Relaxed structures from a DFT study of interstitial O near the interface of amorphous ZrO2 on amorphous Al2O3

They can include metastable forms and reference structures, such as a clean host or a free molecule. Learned potentials proposed many of the starting structures, and made any amorphous part.

A periodic cell (Al104O317Zr80, charge +1, net moment 1 μB), relaxed in HSE06:
501
Lattice="11 11 0 -11 11 0 0 0 23.5601" pbc="T T T"
O 0.715 4.507 0.131
Zr 0.019 6.534 0.197
O 0.721 15.515 0.151
Zr 0.013 17.543 0.226
Zr 1.111 9.472 0.326
Zr -6.379 13.225 0.435
Zr 4.63 13.228 0.44
Zr 1.105 20.472 0.364
O -1.395 3.066 0.531
O 3.853 5.368 0.515
O -3.999 7.204 0.495
O 6.981 7.196 0.527
O -8.699 11.141 0.531
O 2.305 11.135 0.531
O -1.385 14.066 0.524
O 3.85 16.367 0.519
Zr -2.889 12.793 0.787
Zr 8.1 12.766 0.795
O -1.101 8.167 1.014
Zr -3.049 8.862 1.022
Zr -6.58 9.987 1.049
Zr 7.94 8.872 1.061
Zr 4.426 10 1.069
O -1.105 19.157 1.069
O -2.498 10.916 1.37
O 8.513 10.905 1.38
O 1.366 7.635 1.459
O -6.679 7.725 1.46
O 4.313 7.73 1.464
O 1.366 18.633 1.472
O -3.574 4.962 1.591
O -3.566 15.955 1.591
O 0.855 1.928 1.651
O 0.874 12.935 1.658
O -4.766 9.761 1.76
O 6.23 9.787 1.783
Zr -5.625 5.727 1.945
Zr 5.402 5.729 1.92
O -6.68 12.019 1.995
O 4.283 12.023 1.995
O -6.003 14.615 2.036
O 4.992 14.621 2.042
O -0.802 5.748 2.087
O -0.809 16.73 2.116
Zr -0.024 3.777 2.156
Zr 0.015 14.786 2.186
O 0.591 9.947 2.255
O 0.594 20.949 2.304
O 6.901 12.587 2.521
O -4.047 12.61 2.568
O -7.819 9.807 2.651
O 3.192 9.795 2.699
Zr -8.968 11.587 2.755
Zr 2.03 11.577 2.758
Zr -0.346 8.159 2.934
O 1.63 4.269 3.04
Zr -0.337 19.157 3.002
O -2.52 8.958 3.086
O 8.454 8.972 3.111
O 1.611 15.316 3.126
Zr 2.988 7.85 3.269
Zr -3.585 10.763 3.345
Zr 2.973 18.87 3.278
Zr -2.668 5.351 3.369
O 3.94 6.067 3.383
O -4.311 6.686 3.371
Zr 7.418 10.795 3.436
Zr -2.645 16.332 3.378
O 3.932 17.082 3.399
O -4.313 17.676 3.373
O -1.483 3.605 3.611
Zr -5.806 13.315 3.602
Zr 5.175 13.321 3.608
O -1.491 14.551 3.588
O 1.22 7.057 3.953
O 1.216 18.134 4.011
O -7.7 12.547 4.127
O 3.279 12.555 4.119
O 9.065 11.754 4.168
O -4.009 14.914 4.191
O 6.985 14.944 4.22
O -1.545 6.972 4.325
O -1.995 11.641 4.259
O -1.569 17.984 4.334
O -4.85 9.629 4.497
O 6.06 9.569 4.455
O -10.02 11.746 4.465
O 0.974 11.713 4.483
Zr 2.722 4.821 4.556
Zr 2.731 15.894 4.648
O -6.539 14.833 4.728
O 4.463 14.847 4.745
Zr 7.511 7.948 4.847
O -0.006 9.031 4.815
Zr -3.485 7.959 4.875
O -0.1 20.022 4.927
Zr -2.631 13.467 5.021
Zr 8.345 13.516 5.028
O -7.46 8.408 5.106
O 6.518 12.427 5.074
O 3.479 8.286 5.181
O -4.535 12.506 5.185
Zr 10.387 10.864 5.507
O 8.477 9.693 5.64
Zr -0.607 10.795 5.555
O 1.748 3.352 5.657
O -3.434 6.019 5.722
O 1.841 14.351 5.69
O -3.401 16.977 5.668
Zr 0.154 7.162 5.779
O -2.383 9.483 5.766
Zr -5.037 15.686 5.946
Zr 0.036 18.153 5.944
Zr -8.646 12.392 5.977
Zr 2.335 12.359 5.97
Zr 5.896 15.733 6.009
O 1.741 5.842 6.091
Zr 4.826 9.444 6.117
Zr -6.16 9.453 6.174
O 1.698 16.893 6.153
O -0.982 1.945 6.281
O 4.164 11.396 6.301
O -0.961 12.895 6.272
O -0.7 16.222 6.297
O -6.821 11.421 6.381
O -0.713 5.428 6.485
O 4.294 5.842 6.469
O 4.219 16.879 6.466
O -4.496 8.306 6.638
O 6.54 8.307 6.623
O -3.189 3.553 6.691
O -3.213 14.506 6.667
O 1.327 10.804 6.792
O -9.703 10.887 6.767
O -6.018 14.248 7.188
O 4.963 14.236 7.219
Zr 0.767 4.16 7.254
Zr 0.795 15.124 7.25
O 1.081 8.045 7.36
O 1.158 19.088 7.393
Zr 2.989 6.875 7.5
Zr -5.166 12.383 7.471
Zr 5.721 12.366 7.547
Zr -2.404 16.302 7.502
Zr -2.508 5.362 7.572
Zr 7.843 9.687 7.566
O -1.018 10.421 7.607
O 9.941 10.476 7.577
O -1.613 18.355 7.64
Zr -3.086 9.517 7.673
O -3.161 11.763 7.657
O 7.769 11.805 7.661
Zr 2.942 17.886 7.67
O 1.664 2.363 7.943
O -2.023 7.523 7.939
O 3.76 8.711 7.908
O 5.828 10.286 7.921
O 1.593 13.284 7.936
O -4.552 5.295 7.99
O -7.185 8.724 7.96
O -5.105 10.323 7.975
O -4.482 16.331 7.95
Zr -1.435 1.612 8.249
Zr -1.412 12.577 8.253
O -0.922 3.734 8.429
O -0.942 14.733 8.388
Zr 0.765 20.861 8.417
Zr 0.783 9.845 8.457
O 1.613 16.459 8.54
O 1.601 5.548 8.56
O 4.066 11.962 8.924
Zr -5.799 15.264 8.945
O -6.857 12.047 9.029
Zr 5.145 15.205 9.062
O -4.742 13.495 9.226
O 6.205 13.401 9.271
O 3.997 6.119 9.4
O 0.047 0.757 9.515
O 8.408 9.312 9.494
Zr 4.319 9.933 9.519
Zr -6.614 10.05 9.536
O 0.003 11.676 9.539
O -2.33 16.597 9.532
O 4.146 17.054 9.454
O -2.391 5.576 9.603
O 3.336 3.598 9.728
O -2.457 9.457 9.663
O -8.754 10.472 9.727
O 2.223 10.507 9.775
Zr -8.766 12.697 9.805
Zr 2.29 12.737 9.793
O 3.264 14.62 9.756
Zr -1.484 18.465 9.87
Zr -1.541 7.458 9.978
O 0.118 19.727 10.016
O -2.026 2.168 10.108
O 0.299 8.508 10.094
O -1.983 13.2 10.108
O -5.159 8.539 10.194
O 5.81 8.483 10.204
O 2.335 18.402 10.302
Zr 2.268 5.125 10.398
Zr 2.205 16.332 10.482
O 0.965 3.619 10.628
Zr -1.421 4.057 10.628
O 0.864 14.759 10.638
Zr -1.337 15.094 10.597
O 5.818 10.894 10.698
O 3.273 8.523 10.837
O -5.172 10.992 10.791
Zr -5.495 12.931 11.023
O -5.422 15.189 11.028
O -0.374 5.978 11.089
Zr 4.758 7.085 11.107
Zr -6.496 7.304 11.089
Zr 5.617 12.84 11.134
O 5.594 15.011 11.095
O -0.319 17.094 11.072
Zr 7.354 9.63 11.214
Zr -3.681 9.681 11.251
O -7.319 9.145 11.418
Zr -0.811 0.868 11.468
Zr -0.827 11.925 11.454
O 3.708 12.568 11.491
O -7.383 12.659 11.487
O -2.49 18.841 11.535
O -2.548 7.858 11.639
Zr 1.576 19.943 11.572
Zr 1.449 9.007 11.731
O 1.252 1.394 11.802
O 1.289 12.472 11.751
O 8.201 11.395 11.899
O -2.773 11.412 11.957
O -2.779 4.431 12.125
O 3.109 6.074 12.063
O -2.67 15.437 12.133
O -0.802 2.767 12.239
O 6.393 6.489 12.186
O -4.827 6.563 12.211
O 3.292 16.931 12.202
Al -4.49 4.825 12.292
O -0.114 10.145 12.305
O -0.797 13.777 12.255
Al -4.373 15.736 12.284
O -0.059 21.098 12.274
Al 0.901 3.161 12.384
Al 0.896 14.222 12.361
Al -0.265 6.211 12.85
O 4.508 9.592 12.827
Al -0.183 17.305 12.841
O 4.954 8.383 12.905
O -4.596 13.195 12.855
O 1.024 7.464 12.982
Al -8.301 12.203 12.956
Al 2.711 12.292 12.957
O 6.421 13.067 12.967
O 1.171 18.484 13
Al -3.458 7.347 13.145
Al -3.305 18.355 13.126
O 0.712 4.775 13.218
O -4.01 9.114 13.199
O 7.327 9.139 13.211
O 0.703 15.824 13.213
O -8.897 10.439 13.406
O 2.076 10.488 13.363
Al 8.068 12.307 13.531
Al -2.908 12.411 13.497
O 2.202 13.955 13.544
O 2.216 2.887 13.564
O -1.905 6.268 13.68
O -1.826 17.325 13.684
Al 2.664 6.608 13.822
O -6.785 11.654 13.838
O 9.806 11.749 13.82
Al 2.793 17.585 13.815
O -1.187 11.804 13.853
O -4.39 4.618 14.05
O 4.088 11.824 14.019
Al 0.297 21.658 14.046
O -7.411 8.19 14.124
Al 0.282 10.734 14.085
O -4.327 15.66 14.052
Al -2.61 4.542 14.157
Al -2.541 15.595 14.171
Al -5.419 12.601 14.348
O -2.375 2.804 14.438
Al -7.422 10.011 14.441
O 4.387 5.928 14.504
O 3.157 8.19 14.491
Al 3.535 10.024 14.46
Al 5.591 12.54 14.465
O -2.359 13.859 14.452
O 6.982 11.427 14.726
O -4.011 11.537 14.661
O 4.394 16.875 14.686
Al -4.154 9.77 14.838
Al 1.512 15.107 14.849
Al 1.508 4.045 14.864
O -4.211 7.302 14.914
O 6.798 7.384 14.9
Al 6.873 9.626 14.862
O 0.835 1.18 15.062
Al -0.8 2.11 15.073
Al 4.804 7.606 15.129
O 0.858 12.223 15.072
Al -0.788 13.153 15.092
Al -6.069 7.55 15.192
O 1.952 5.765 15.263
Al 5.418 15.632 15.337
Al -5.598 15.699 15.256
O 1.951 16.847 15.256
O -5.813 9.514 15.429
O 5.159 9.473 15.419
O -0.215 9.672 15.402
O -0.215 20.644 15.399
O -0.198 3.82 15.486
O -5.806 13.897 15.497
O -0.191 14.868 15.488
O 5.256 13.844 15.623
O -2.802 9.219 15.833
O 8.209 9.184 15.932
O -2.579 5.192 15.981
O -7.981 10.754 15.963
O 3.004 10.752 16.006
O -2.572 16.237 15.978
Al -2.808 7.345 16.094
Al -2.806 18.327 16.106
O 2.353 3.145 16.185
Al -8.851 12.298 16.238
Al 2.201 12.338 16.217
O 2.366 14.198 16.173
O -1.038 7.102 16.367
O -1.03 18.098 16.404
Al -1.687 10.441 16.549
O -1.386 12.242 16.491
O 9.609 12.226 16.49
Al -0.784 5.182 16.614
Al 9.307 10.431 16.578
Al -0.775 16.212 16.635
Al 0.048 8.473 16.682
Al 0.045 19.474 16.695
O 4.327 7.285 16.821
O -6.662 7.396 16.853
Al 2.231 6.251 16.989
O -5.187 15.9 17.035
Al 2.229 17.255 16.998
O 5.855 15.921 17.082
Al -6.668 10.323 17.172
Al 4.308 10.294 17.193
O -5.755 11.787 17.343
Al -5.53 13.462 17.265
O 1.601 7.917 17.367
Al 5.493 13.398 17.375
O 1.614 18.928 17.354
Al -3.371 4.666 17.528
O 5.271 11.721 17.479
O -3.781 13.884 17.511
Al -3.397 15.704 17.511
O 0.671 5.522 17.556
O 7.231 13.855 17.595
O 0.691 16.525 17.571
O -3.637 7.174 17.681
Al -2.526 12.686 17.73
O -3.649 18.104 17.68
O -0.663 9.712 17.818
O -2.999 11.004 17.799
O 8.017 11.004 17.839
Al 8.514 12.675 17.765
O -0.636 20.722 17.83
O -8.593 12.514 17.949
O 2.449 12.545 17.934
Al 2.489 3.358 17.972
Al -5.379 7.65 18.001
Al 5.604 7.588 17.961
Al 2.505 14.386 17.965
O -1.454 4.361 18.116
O 3.13 5.163 18.074
O -1.447 15.395 18.125
O 3.165 16.187 18.067
O 5.521 9.316 18.164
O -5.456 9.382 18.193
O -8.022 10.066 18.422
O 2.962 10.063 18.439
O -6.643 14.159 18.548
Al 4.836 4.973 18.602
O 4.366 14.171 18.581
Al 4.868 15.993 18.622
Al 2.1 8.655 18.9
Al -4.096 10.237 18.895
Al 6.85 10.238 18.867
Al 2.114 19.659 18.894
O 1.115 3.548 19.141
O 1.135 14.56 19.144
Al 0.106 5.063 19.239
Al 0.11 16.06 19.249
O -1.848 2.035 19.338
O -3.4 5.126 19.273
O -5.701 6.595 19.349
O 5.273 6.567 19.334
O -1.903 13.057 19.305
O -3.42 16.116 19.271
Al -2.98 6.954 19.448
Al -0.338 10.384 19.428
Al -8.366 11.504 19.46
Al 2.639 11.518 19.45
Al -2.993 17.956 19.453
Al -0.337 21.367 19.452
O -1.252 6.825 19.668
O -3.322 8.848 19.676
O 7.643 8.845 19.659
O -1.266 17.838 19.692
Al -2.218 3.815 19.777
O -10.181 11.62 19.785
O 0.816 11.644 19.751
Al -2.225 14.829 19.771
O 0.64 8.985 19.858
O 0.654 19.97 19.864
O 1.094 6.214 20.249
O 2.996 7.92 20.208
O 3.007 18.913 20.201
O -4.338 11.418 20.267
O 6.656 11.407 20.269
O 1.087 17.213 20.263
Al 0.936 2.31 20.391
Al 0.949 13.323 20.393
O -5.715 15.414 20.425
O 5.29 15.432 20.429
O -8.302 13.014 20.463
O 2.703 13.014 20.47
Al -0.007 7.547 20.634
O 9.408 10.749 20.598
O -1.59 10.786 20.574
Al -7.079 14.221 20.593
Al 3.925 14.227 20.592
Al 8.231 12.246 20.698
Al -2.773 12.274 20.695
Al -0.012 18.548 20.654
O -0.786 4.21 20.755
O -7.306 10.647 20.785
O 3.693 10.654 20.786
O -0.783 15.201 20.752
Al 2.668 6.309 21.05
O -3.223 14.014 21.022
O 7.767 13.995 21.003
Al -5.254 6.061 21.123
Al 5.737 6.052 21.11
Al 2.664 17.311 21.055
O -3.735 6.976 21.153
O -3.751 17.978 21.152
O 2.945 4.535 21.384
Al -3.784 8.706 21.368
Al 7.209 8.713 21.361
Al -7.066 8.905 21.37
Al 3.931 8.913 21.368
Al -5.763 11.287 21.444
Al 5.236 11.289 21.449
O 2.947 15.54 21.385
O -5.991 13.219 21.609
O 5.011 13.224 21.608
O -5.368 9.371 21.656
O 5.625 9.373 21.662
Al -4.663 14.442 21.826
Al 6.342 14.439 21.826
O -6.638 6.942 21.906
O 4.359 6.935 21.899
O 0.419 2.398 22.11
O 0.434 13.41 22.114
O 0.083 8.052 22.341
Al -1.532 10.627 22.328
Al 9.458 10.604 22.354
O 0.072 19.057 22.365
O -4.588 5.051 22.525
O -2.576 12.023 22.476
O 8.417 12.008 22.48
O -4.593 16.054 22.527
Al -0.679 3.843 22.564
O -2.665 9.296 22.588
O 8.32 9.276 22.608
Al -0.672 14.851 22.57
O 2.013 6.392 22.777
O 2.011 17.397 22.78
O -1.608 5.488 22.958
O -1.605 16.495 22.964
O -7.861 8.889 23.071
O 3.142 8.888 23.07
O 0.02 10.929 23.053
O 0.009 21.92 23.08
Al 2.496 4.547 23.154
O -5.928 11.334 23.23
O 5.074 11.337 23.237
Al 2.496 15.55 23.156
Al 1.254 1.535 23.484
O 2.755 2.774 23.463
Al -3.282 5.683 23.515
Al 3.521 7.087 23.533
Al 1.27 12.543 23.486
O -4.455 13.697 23.499
O 6.55 13.699 23.495
O 2.763 13.778 23.464
Al -3.282 16.692 23.514
Al 3.518 18.086 23.538

A periodic cell (Al104O317Zr80), relaxed in HSE06:
501
Lattice="11 11 0 -11 11 0 0 0 23.5601" pbc="T T T"
O 0.716 4.489 0.109
Zr 0.034 6.535 0.122
Al 3.282 7.132 0.066
Al 3.291 18.12 0.087
O 0.714 15.498 0.166
Zr 0.031 17.542 0.189
Zr 1.121 9.464 0.347
Zr -6.38 13.225 0.443
Zr 4.64 13.24 0.416
Zr 1.107 20.455 0.396
O -1.381 3.066 0.507
O 3.734 5.409 0.541
O -3.865 7.243 0.491
O 7.127 7.237 0.498
O -1.385 14.08 0.525
O -8.687 11.136 0.582
O 2.308 11.15 0.56
O 3.741 16.394 0.551
Zr -2.872 12.811 0.816
Zr 8.126 12.771 0.779
Zr -6.534 9.962 1.033
Zr 4.495 9.99 1.022
O -0.905 8.232 1.068
Zr -2.92 8.863 1.077
Zr 8.043 8.902 1.057
O -0.895 19.27 1.061
O 1.643 7.569 1.186
O 1.665 18.551 1.279
O -6.624 7.741 1.43
O 4.392 7.759 1.402
O -2.441 10.943 1.43
O 8.598 10.931 1.392
O -3.561 4.97 1.567
O -3.561 15.962 1.614
O 0.863 1.914 1.657
O -4.702 9.764 1.717
O 6.323 9.809 1.707
O 0.866 12.945 1.683
Zr -5.663 5.742 1.899
Zr 5.371 5.747 1.858
O -6.611 12.049 2.016
O 4.34 12.059 1.972
O 5.004 14.646 2.011
O -5.995 14.653 1.995
Zr 0.01 3.782 2.132
O -0.707 5.805 2.057
O -0.762 16.829 2.123
Zr 0.004 14.813 2.198
O 0.782 9.806 2.322
O 0.749 20.823 2.386
O 6.935 12.607 2.49
O -3.959 12.681 2.65
O -7.687 9.843 2.685
O 3.361 9.866 2.696
Zr 2.082 11.563 2.742
Zr -8.918 11.584 2.768
Zr -0.17 7.94 3.018
O 1.625 4.24 3.06
O -2.558 8.945 3.142
O 8.526 8.954 3.1
O 1.59 15.328 3.142
Zr -0.366 19.083 3.069
Zr 3.149 7.913 3.243
Zr 2.982 18.901 3.24
O 6.704 6.713 3.341
Zr -3.606 10.776 3.307
Zr -2.697 5.318 3.351
O 4.054 6.103 3.383
O -4.351 6.642 3.378
Zr 7.458 10.821 3.418
Zr -2.727 16.313 3.449
O 3.923 17.099 3.369
O -1.494 3.602 3.555
Zr 5.192 13.338 3.579
Zr -5.832 13.421 3.633
O -1.533 14.534 3.582
O 1.489 6.949 3.676
O 1.245 18.133 3.94
O 9.12 11.768 4.127
O -7.713 12.587 4.123
O 3.286 12.573 4.09
O 6.986 14.931 4.225
O -1.558 6.893 4.275
O -4.076 14.929 4.258
O 6.085 9.547 4.355
O -1.59 17.959 4.389
O -2.097 11.476 4.491
O 0.993 11.678 4.472
O -10.016 11.763 4.468
Zr 2.589 5.059 4.554
O -4.785 9.672 4.552
Zr 2.725 15.94 4.642
O -6.651 14.919 4.691
O 4.462 14.862 4.723
Zr 7.491 7.973 4.825
O 0.085 8.904 4.805
Zr -3.538 7.929 4.853
O 6.575 12.371 4.984
Zr 8.368 13.501 5.001
O -0.123 19.985 4.979
O -7.442 8.405 5.091
Zr -2.665 13.433 5.063
O 3.493 8.353 5.184
O -4.622 12.569 5.234
Zr 10.395 10.863 5.507
O 8.452 9.759 5.606
Zr -0.48 10.716 5.555
O 1.801 3.492 5.689
O 1.852 14.375 5.67
O -3.465 16.976 5.656
O -3.452 6.02 5.762
O 1.445 6.069 6.043
O -2.102 8.978 5.954
Zr 2.348 12.399 5.97
Zr -8.689 12.467 5.965
Zr 5.881 15.734 6.009
Zr -5.244 15.815 5.954
Zr -0.043 18.149 6.037
Zr 4.853 9.562 6.071
O 1.654 16.914 6.15
Zr -0.487 7.299 6.177
Zr -6.204 9.478 6.183
O -1.014 1.93 6.269
O -6.886 11.437 6.331
O 4.203 11.525 6.28
O -0.896 12.925 6.255
O -0.741 16.189 6.28
O -0.85 5.257 6.397
O 4.094 5.938 6.39
O 4.186 16.884 6.446
O -4.498 8.368 6.649
O 6.535 8.366 6.592
O -3.285 3.47 6.7
O -3.105 14.434 6.735
O -9.726 10.932 6.791
O 1.31 10.869 6.817
Zr 0.783 4.279 7.245
O -6.042 14.314 7.183
O 4.929 14.269 7.243
Zr 0.776 15.125 7.226
Zr 2.752 7.16 7.313
O 0.889 8.214 7.365
Zr -5.256 12.424 7.411
O 1.161 19.103 7.413
Zr 7.828 9.75 7.548
O -3.206 11.774 7.529
Zr -2.459 16.27 7.473
Zr -2.528 5.199 7.639
Zr -3.142 9.664 7.627
O -1.064 10.505 7.608
O 9.923 10.47 7.575
Zr 5.73 12.417 7.6
O -1.564 18.319 7.62
O 3.727 8.971 7.683
O 7.786 11.846 7.721
Zr 2.917 17.888 7.661
O 1.557 2.402 7.93
O -1.685 7.226 7.895
O -7.205 8.733 7.946
O 5.843 10.35 7.905
O 1.632 13.328 7.929
O -4.535 16.338 7.888
O -4.574 5.309 7.994
O -5.16 10.372 7.956
Zr -1.463 12.645 8.194
Zr -1.398 1.634 8.26
O -0.918 14.752 8.426
Zr 0.745 20.863 8.424
O -0.949 3.774 8.457
O 1.758 5.577 8.489
Zr 0.747 9.917 8.547
O 1.585 16.466 8.533
O -6.992 11.994 8.919
O 4.043 11.988 8.944
Zr -5.751 15.255 9.038
Zr 5.122 15.245 9.077
O -4.795 13.402 9.211
O 6.194 13.449 9.303
O 2.748 8.02 9.381
O 0.029 0.738 9.519
O -2.627 9.296 9.522
O 8.339 9.252 9.459
Zr 4.241 9.947 9.522
Zr -6.668 10.045 9.534
O -0.022 11.772 9.522
O -2.392 16.588 9.517
O 4.114 17.083 9.452
O 3.372 3.55 9.661
O -2.471 5.535 9.669
O 4.294 5.965 9.747
O -8.8 10.421 9.776
Zr -8.747 12.736 9.757
Zr 2.263 12.791 9.803
O 3.244 14.663 9.76
O 2.184 10.563 9.864
Zr -1.545 18.455 9.89
Zr -1.534 7.413 10.013
O 0.054 19.715 10.014
O -2.009 2.182 10.125
O 0.099 8.702 10.118
O -2.05 13.214 10.095
O -5.222 8.513 10.195
O 5.722 8.511 10.197
O 2.295 18.41 10.312
Zr 2.409 5.174 10.399
O 2.284 7.332 10.524
Zr 2.172 16.341 10.476
O 0.973 3.739 10.649
Zr -1.381 15.088 10.599
Zr -1.396 4.075 10.665
O 5.78 10.941 10.692
O -5.186 10.957 10.726
O 0.853 14.756 10.661
Zr -6.529 7.302 11.115
Zr -5.419 12.902 11.093
Zr 5.58 12.872 11.148
O -5.313 15.009 11.085
O 5.576 15.047 11.113
O -0.386 17.093 11.092
O -0.451 6.049 11.161
Zr 4.503 7.31 11.239
Zr -3.73 9.64 11.226
Zr 7.269 9.643 11.167
Zr -0.835 11.914 11.45
Zr -0.8 0.877 11.466
O -7.344 9.138 11.452
O 3.612 9.172 11.524
O -7.328 12.636 11.465
O 3.667 12.675 11.494
O -2.572 7.886 11.646
O -2.566 18.868 11.57
Zr 1.552 19.953 11.556
Zr 1.518 9.041 11.727
O 1.281 1.438 11.756
O 1.261 12.464 11.776
O -2.775 11.357 11.936
O 8.216 11.35 11.911
O -2.718 15.514 12.15
O -0.783 2.769 12.246
O -2.766 4.443 12.176
O 3.197 5.858 12.245
O -4.836 6.574 12.224
O 6.183 6.571 12.248
O -0.837 13.773 12.24
O 3.249 16.92 12.211
Al -4.481 4.841 12.299
O -0.083 10.161 12.338
Al -4.439 15.837 12.294
O -0.053 21.113 12.277
Al 0.92 3.205 12.37
Al 0.869 14.209 12.381
Al -0.232 6.268 12.912
Al -8.281 12.221 12.923
Al 2.706 12.255 12.94
O -4.556 13.096 12.926
Al -0.229 17.303 12.862
O 6.447 13.088 12.954
O 1.137 18.474 13.01
O 1.104 7.484 13.052
O 6.965 9.115 13.143
Al -3.42 18.377 13.116
Al -3.468 7.36 13.153
O -4.063 9.118 13.188
O 0.658 15.807 13.235
O 0.662 4.78 13.271
O -8.902 10.469 13.404
O 2.073 10.483 13.434
Al 8.092 12.329 13.512
Al -2.912 12.364 13.52
O 2.213 2.893 13.566
O 2.18 13.914 13.575
O -1.91 6.321 13.714
O -1.888 17.365 13.702
Al 2.74 6.56 13.835
O -6.777 11.646 13.837
O 4.212 11.657 13.838
O 9.821 11.762 13.82
Al 2.746 17.593 13.814
O -1.201 11.796 13.865
Al 0.311 21.675 14.049
O -4.388 4.637 14.059
Al -2.604 4.555 14.143
O -7.446 8.191 14.143
O 3.549 8.177 14.122
Al 0.273 10.725 14.1
O -4.365 15.646 14.052
Al -2.578 15.589 14.141
O -2.363 2.818 14.441
Al -7.439 10.017 14.437
Al 3.569 10.019 14.434
Al -5.398 12.537 14.404
Al 5.607 12.519 14.432
O -2.37 13.854 14.452
O 4.387 5.879 14.674
O 7.018 11.446 14.713
O -3.986 11.48 14.723
O 4.374 16.879 14.68
Al 6.846 9.67 14.83
Al 1.498 4.063 14.865
O -4.234 7.328 14.923
O 6.774 7.362 14.907
Al -4.163 9.712 14.856
Al 1.498 15.089 14.864
O 0.833 1.187 15.089
Al -0.795 2.117 15.083
O 0.823 12.209 15.115
Al -0.813 13.143 15.114
Al -6.099 7.545 15.2
Al 4.904 7.546 15.193
O 1.945 5.808 15.274
Al -5.588 15.631 15.306
Al 5.394 15.629 15.313
O 1.94 16.829 15.26
O -5.833 9.504 15.449
O 5.164 9.499 15.418
O -0.222 9.655 15.412
O -0.203 20.638 15.385
O -0.193 3.813 15.519
O -5.787 13.842 15.546
O -0.197 14.844 15.507
O 5.206 13.835 15.556
O -2.797 9.183 15.844
O 8.22 9.177 15.829
O -2.588 5.203 15.981
O -7.972 10.769 15.962
O 3.03 10.777 15.957
O -2.583 16.23 15.975
Al -2.812 7.31 16.096
Al -2.802 18.311 16.089
O 2.367 3.168 16.185
Al -8.834 12.314 16.235
Al 2.17 12.327 16.241
O 2.361 14.183 16.187
O -1.038 7.082 16.392
O -1.028 18.088 16.399
Al 9.309 10.414 16.539
O -1.411 12.224 16.506
O 9.592 12.21 16.478
Al -0.788 5.175 16.622
Al -1.705 10.422 16.559
Al -0.78 16.197 16.629
Al 0.03 8.461 16.695
Al 0.051 19.463 16.681
O -6.673 7.376 16.866
O 4.329 7.383 16.857
Al 2.214 6.229 17.009
Al 2.227 17.237 17.001
O -5.161 15.889 17.063
O 5.834 15.881 17.07
Al -6.662 10.302 17.169
Al 4.333 10.304 17.171
O 1.604 7.91 17.338
Al -5.523 13.427 17.313
Al 5.475 13.428 17.323
O 1.614 18.912 17.341
O -5.75 11.76 17.391
O 5.253 11.757 17.38
Al -3.38 4.649 17.513
O 7.222 13.843 17.538
O -3.779 13.853 17.533
Al -3.373 15.658 17.511
O 0.679 5.491 17.552
O 0.69 16.497 17.559
O -3.652 7.156 17.686
Al 8.479 12.644 17.74
O -3.648 18.153 17.679
O -0.671 9.703 17.826
O -3.001 10.972 17.829
O 8.009 10.962 17.811
Al -2.531 12.653 17.761
O -0.648 20.709 17.806
O -8.547 12.523 17.942
O 2.447 12.533 17.947
Al 2.513 3.363 17.973
Al -5.387 7.638 18.012
Al 5.614 7.631 18.006
Al 2.505 14.376 17.976
O -1.449 4.353 18.113
O 3.166 5.169 18.073
O -1.45 15.364 18.113
O 3.166 16.174 18.073
O -5.454 9.365 18.206
O 5.546 9.361 18.191
O -8.025 10.052 18.4
O 2.968 10.063 18.393
Al 4.878 4.981 18.631
O -6.618 14.165 18.587
O 4.371 14.163 18.586
Al 4.873 15.985 18.634
Al 2.123 8.649 18.872
Al -4.097 10.209 18.931
Al 6.907 10.205 18.91
Al 2.123 19.642 18.882
O 1.141 3.529 19.141
O 1.135 14.538 19.15
Al 0.118 5.03 19.229
Al 0.116 16.043 19.239
O -1.894 2.036 19.309
O -3.41 5.103 19.254
O -1.913 13.051 19.329
O -3.412 16.104 19.253
O -5.705 6.586 19.363
O 5.295 6.579 19.358
Al -0.329 10.372 19.433
Al -8.334 11.485 19.448
Al -0.319 21.364 19.42
Al -3.004 6.933 19.464
Al 2.656 11.494 19.45
Al -2.999 17.932 19.459
O -1.272 6.815 19.66
O -3.337 8.819 19.723
O 7.664 8.815 19.705
O -1.268 17.811 19.675
Al -2.213 3.814 19.765
O 0.663 8.972 19.828
O -10.156 11.612 19.755
O 0.832 11.623 19.76
Al -2.219 14.827 19.783
O 0.656 19.96 19.834
O 1.115 6.22 20.162
O 3.031 7.911 20.161
O 1.112 17.218 20.187
O 3.023 18.908 20.181
O -4.327 11.408 20.289
O 6.678 11.404 20.264
Al 0.982 2.289 20.39
Al 0.972 13.301 20.402
O 5.308 15.431 20.441
O -8.265 12.984 20.464
O 2.722 12.989 20.472
O -5.676 15.425 20.457
Al -0.002 7.533 20.587
O -1.578 10.784 20.579
O 9.431 10.767 20.564
Al -7.041 14.201 20.579
Al 3.944 14.208 20.578
Al -0.002 18.53 20.617
O -0.769 4.202 20.734
O 3.73 10.621 20.749
Al -2.771 12.274 20.727
Al 8.239 12.259 20.699
O -0.774 15.213 20.75
O -7.276 10.616 20.766
Al 2.686 6.296 20.994
O 7.798 14.017 21.029
Al 2.676 17.299 21.023
O -3.201 14.033 21.063
Al -5.306 6.072 21.172
Al 5.703 6.066 21.18
O -3.751 6.938 21.184
O -3.75 17.936 21.173
O 2.967 4.513 21.336
Al -3.769 8.673 21.431
Al 7.233 8.671 21.413
Al -7.056 8.864 21.391
Al 3.953 8.867 21.374
Al 5.251 11.276 21.43
O 2.959 15.517 21.356
Al -5.755 11.27 21.453
O -5.96 13.215 21.607
O 5.038 13.216 21.581
O -5.357 9.349 21.7
O 5.65 9.355 21.685
Al 6.35 14.452 21.825
O -6.697 6.942 21.942
O 4.309 6.944 21.927
Al -4.653 14.453 21.858
O 0.435 2.383 22.096
O 0.437 13.409 22.113
O 0.032 8.046 22.285
Al -1.505 10.628 22.33
Al 9.509 10.612 22.316
O 0.055 19.035 22.32
Al -0.67 3.828 22.544
O -2.561 12.014 22.501
O 8.446 11.997 22.467
O -4.645 5.057 22.581
O 1.944 6.336 22.64
O -2.623 9.294 22.617
O 8.386 9.279 22.596
Al -0.666 14.846 22.567
O -4.633 16.06 22.613
O 1.938 17.336 22.681
O -1.603 5.472 22.928
O 3.12 8.929 23.034
O -1.59 16.485 22.962
Al 2.483 4.536 23.104
O -7.896 8.913 23.058
O 0.028 10.948 23.078
Al 2.475 15.535 23.126
O 0.049 21.924 23.066
O -5.938 11.337 23.228
O 5.08 11.353 23.207
O 2.758 2.764 23.441
O 2.761 13.77 23.448
Al 1.263 1.518 23.489
Al -3.27 5.688 23.492
Al 1.259 12.543 23.508
O -4.443 13.68 23.518
O 6.566 13.692 23.477
Al -3.254 16.681 23.541
